monoclinic HfRuGe (hafnium ruthenium germanide) (Cc, No. 9), Ge-site Bi (next to 3 Hf and 6 Ru), 1/12 substitution by MACE-MPA-0 (machine-learned potential) => ΔE_sub 2.00 eV
bcc V, substitutional Pt dopant, 3.12% Pt doping by PBEsol => density of electronic states g(E) within roughly 0.4 eV on either side of the Fermi level 1.448 states/eV per atom
Ga2Te2BrI (Cm), neutral I-on-Br antisite, 36-atom cell by HSE06+D3(BJ) => calculated widest gap in the density of states around EF 1.752 eV, calculated energy gap between occupied and unoccupied states 1.752 eV
monoclinic Ba2SiO4(010) surface (P2_1/m, No. 11), 8.5 Å slab by r²SCAN+D4 => surface energy σ 0.73 J/m^2
Zr2NbRh (P4/mmm), (110) surface, 4.7 Å film by PBEsol => density of electronic states g(E) within roughly 0.2 eV on either side of the Fermi level 1.164 states/eV per atom
monoclinic TaPt2Se3Te3(010) surface (Cm, No. 8), 7.7 Å slab by SOGGA => calculated energy band gap 0.17 eV
trigonal Hg2Zn2SeTe3 (P3m1, No. 156), neutral Hg vacancy (next to 1 Se and 3 Te), supercell size: 32 atoms, reference: pure elements by PBEsol (remark: doubtful) => formation energy E_f 1.06 eV
HfPtPd2 (P4/mmm), neutral Hf vacancy, 32-atom cell, from the pure elements by PET-OMat-S (machine-learned potential) => formation energy E_f 3.72 eV
hexagonal intermetallic Ta2IrAl3(10-10) surface (P6_3/mmc, No. 194), 13.3 Å slab by HSEsol+SOC => density of electronic states g(E) within roughly 0.2 eV on either side of the Fermi level 0.365 states/eV per atom
tetragonal intermetallic PtCu2Al(100) surface (I-4m2, No. 119), 5.6 Å slab by HISS (remark: doubtful: it includes the strain energy of another functional's geometry) => surface energy σ 1.66 J/m^2
tetragonal intermetallic Ru4FeGa5(110) surface (P4/mmm, No. 123), 8.4 Å slab by r2SCAN => density of electronic states g(E) within roughly 0.2 eV on either side of the Fermi level 0.750 states/eV per atom, DOS spin polarization near EF -29.82 %, maximum atom-resolved spin moment 2.763 μ_B
tetragonal ordered Si0.5Ge0.1Sn0.4 (I-4m2, No. 119), neutral Sn vacancy (site 2 of 2), 30-atom supercell by HSE06 (remark: doubtful: a label or description may not fit the structure that was computed) => calculated widest gap in the density of states around EF 0.243 eV, calculated energy gap between occupied and unoccupied states 0.000 eV
monoclinic SrAgCrSe3 (strontium silver chromium selenide) (P2_1/m, No. 11) by r2SCAN => lattice parameter a 7.667 Å, unit-cell parameter b 3.991 Å, lattice parameter c 9.313 Å
triclinic Be2H3BO5 (P1, No. 1), neutral H vacancy (site 1 of 3), 33-atom supercell by HSE06+D3(BJ) => calculated widest gap in the density of states around EF 4.651 eV, calculated energy gap between occupied and unoccupied states 2.571 eV, total magnetization of the cell 1 μ_B, maximum atom-resolved spin moment 0.553 μ_B
cubic PdNi4S8 (palladium nickel sulfide) (F-43m, No. 216), (001) surface, 9.4 Å slab by HSE06 => calculated energy band gap 0.00 eV
cubic Y6In2C (yttrium indium carbide) (Fm-3m, No. 225), (111) surface, 5.6 Å slab by HSE06 => vacuum work function 3.71 eV